formula; space group; case; functional; remark; result
Ru3Ir2Co2; R-3m, no. 166; -; BEEF-vdW; -; "electronic density of states near the Fermi level (within about 0.2 eV) 1.195 states/eV per atom; spin polarization P close to the Fermi level -14.34 %; largest atomic spin magnetic moment 1.452 μ_B"
Ca4Se3; R-3m, no. 166; -; DFT-r2SCAN; -; electronic density of states near the Fermi level (within about 0.2 eV) 0.138 states/eV per atom
CaPd2SiP; I4mm, no. 107; -; HSE03; -; electronic density of states near the Fermi level (within about 0.2 eV) 0.340 states/eV per atom
Ba2ZnAl; Imm2, no. 44; (100) in-plane biaxial strain of -2.25%, no out-of-plane cell relaxation; N12; doubtful: the k-mesh, or the interpolation on it, may be too coarse; "electronic density of states near the Fermi level (within about 0.2 eV) 0.726 states/eV per atom; Fermi velocity averaged over the Fermi surface 3.711 10⁵ m/s; total energy per atom referenced to zero strain 8.156 meV atom⁻¹"
Cu3CS4; I-42m, no. 121; +0.5% [001] uniaxial strain; DFT-r2SCAN; doubtful: the average over energy may be far from the value at the Fermi level itself, and can even change the other way; electronic density of states near the Fermi level (within about 0.2 eV) 0.628 states/eV per atom
VIn4; Im-3m, no. 229; -; DFT-r2SCAN; -; "electronic density of states near the Fermi level (within about 0.2 eV) 0.396 states/eV per atom; spin polarization P close to the Fermi level -81.40 %; Hill shear modulus 37.75 GPa; polycrystalline Young's modulus (Hill) 94.14 GPa; C11 107.1 GPa; C12 39.47 GPa"
Sr2Ca2SbBiO; I4mm; -; DFT-r2SCAN; -; mean atomic volume 28 Å³/atom
KCl2; C2/m; -; r²SCAN+D3(BJ); -; "Hill shear modulus 6.91 GPa; polycrystalline Young's modulus (Hill) 18.05 GPa; Poisson's ratio (Voigt–Reuss–Hill average) 0.306; longitudinal sound velocity vl (polycrystalline) 3.548 km s⁻¹; transverse sound velocity vt of the polycrystalline aggregate 1.877 km s⁻¹"